We ran DFT (PBEsol) on rock salt indium nitride (Fm-3m, No. 225) (+1.5% uniaxial deformation along [110]) and found that its lowest Γ-point phonon frequency excluding acoustic modes (imaginary reported as negative) is 246.3 cm^-1.
When the palladium silver arsenide Pd2AgAs (Fm-3m, No. 225) (using the Pd2AgSb cell parameters) is calculated with PBEsol+DMFT, the largest persistent d-electron local moment in the paramagnet is 0.013 μ_B, the largest equal-time local magnetic moment of any d shell is 0.702 μ_B and the quasiparticle mass renormalization is 1.035.